compound	symmetry	functional	remark	E_mix (ref. Ba₂ZrTiO₆ and Sr₂ZrTiO₆, both P4/mmm) [meV/atom]
ordered Ba₀.₅Sr₀.₅Zr₀.₅Ti₀.₅O₃	Pmmm, no. 47	PBE+U	doubtful: it includes the strain energy of another functional's geometry	2.469